Computed values

B1 H1 Ti1 [R-3m] by r2SCAN → elongation of the equilibrium morphology 1, degree of flatness of the equilibrium particle shape 2.26, Wulff area fraction of the main facet family 47 %, average surface energy γ_avg of the Wulff particle 1.89 J m⁻², E_form (5 nm NP) -0.685 eV/atom, Wadell sphericity of the Wulff polyhedron 0.82
Cu1 F6 Nb1 [R-3] by r2SCAN → elongation of the equilibrium morphology 1.12, degree of flatness of the equilibrium particle shape 1, average surface energy γ_avg of the Wulff particle 0.16 J m⁻², E_form (5 nm NP) -2.804 eV/atom
P1 Pr1 S1 [Pnma] by r2SCAN → elongation of the equilibrium morphology 1.51, degree of flatness of the equilibrium particle shape 1.15, Wulff area fraction of the main facet family 36 %, average surface energy γ_avg of the Wulff particle 0.68 J m⁻², E_form (5 nm NP) -1.661 eV/atom
As1 S1 U1 [P4/nmm] by r2SCAN → elongation of the equilibrium morphology 1, degree of flatness of the equilibrium particle shape 1.42, Wulff area fraction of the main facet family 42 %, average surface energy γ_avg of the Wulff particle 0.77 J m⁻², E_form (5 nm NP) -1.345 eV/atom, Wadell sphericity of the Wulff polyhedron 0.90
Cu1 Eu1 F1 Te1 [P4/nmm] by r2SCAN → elongation of the equilibrium morphology 1, degree of flatness of the equilibrium particle shape 1.24, Wulff area fraction of the main facet family 90 %, average surface energy γ_avg of the Wulff particle 0.38 J m⁻², E_form (5 nm NP) -1.990 eV/atom, Wadell sphericity of the Wulff polyhedron 0.87
Eu2 I1 P1 [R-3m] by r2SCAN+rVV10 → elongation of the equilibrium morphology 1, degree of flatness of the equilibrium particle shape 1.25, average surface energy γ_avg of the Wulff particle 0.59 J m⁻², E_form (5 nm NP) -1.513 eV/atom
Cu1 Eu1 F1 Se1 [P4/nmm] by r2SCAN → elongation of the equilibrium morphology 1, degree of flatness of the equilibrium particle shape 1.19, average surface energy γ_avg of the Wulff particle 0.53 J m⁻², E_form (5 nm NP) -2.122 eV/atom, Wadell sphericity of the Wulff polyhedron 0.88
K1 Li5 Nb6 O12 [P-3m1] by r2SCAN → elongation of the equilibrium morphology 1
Bi2 Ni2 Pr1 [P4/nmm] by r2SCAN → elongation of the equilibrium morphology 1.14, degree of flatness of the equilibrium particle shape 1, Wulff area fraction of the main facet family 42 %, average surface energy γ_avg of the Wulff particle 0.71 J m⁻², E_form (5 nm NP) -0.249 eV/atom, Wadell sphericity of the Wulff polyhedron 0.96
La2 O6 Pt1 Zn1 [R-3] by r2SCAN → elongation of the equilibrium morphology 1, degree of flatness of the equilibrium particle shape 1.07, Wulff area fraction of the main facet family 34 %, average surface energy γ_avg of the Wulff particle 1.35 J m⁻², E_form (5 nm NP) -2.314 eV/atom, Wadell sphericity of the Wulff polyhedron 0.95
PbFCl-type LaSF by r2SCAN → elongation of the equilibrium morphology 1, degree of flatness of the equilibrium particle shape 1.19, Wulff area fraction of the main facet family 41 %, average surface energy γ_avg of the Wulff particle 0.72 J m⁻², E_form (5 nm NP) -3.348 eV/atom, Wadell sphericity of the Wulff polyhedron 0.93
B4 V3 [Immm] by r2SCAN → elongation of the equilibrium morphology 1.07, degree of flatness of the equilibrium particle shape 1.05, average surface energy γ_avg of the Wulff particle 3.22 J m⁻², E_form (5 nm NP) -0.653 eV/atom, Wadell sphericity of the Wulff polyhedron 0.91
La1 Na1 [P-3m1] by r2SCAN → elongation of the equilibrium morphology 1, degree of flatness of the equilibrium particle shape 2.27, Wulff area fraction of the main facet family 52 %, Wadell sphericity of the Wulff polyhedron 0.80, relative area of the {0001} form in the equilibrium morphology 52 %
C1 Cl1 Gd2 [R-3m] by r2SCAN → elongation of the equilibrium morphology 1, degree of flatness of the equilibrium particle shape 2.29, Wulff area fraction of the main facet family 43 %, average surface energy γ_avg of the Wulff particle 0.73 J m⁻², E_form (5 nm NP) -1.140 eV/atom, Wadell sphericity of the Wulff polyhedron 0.81
Ca2BeSi2O7 [P-421m] by r2SCAN → elongation of the equilibrium morphology 1, degree of flatness of the equilibrium particle shape 1, Wulff area fraction of the main facet family 62 %, average surface energy γ_avg of the Wulff particle 1.25 J m⁻², E_form (5 nm NP) -3.124 eV/atom, Wadell sphericity of the Wulff polyhedron 0.94
N1 S3 Tb3 [Pnma] by r2SCAN → elongation of the equilibrium morphology 1.8, degree of flatness of the equilibrium particle shape 1.13, Wulff area fraction of the main facet family 30 %, average surface energy γ_avg of the Wulff particle 0.69 J m⁻², E_form (5 nm NP) -2.173 eV/atom, Wadell sphericity of the Wulff polyhedron 0.86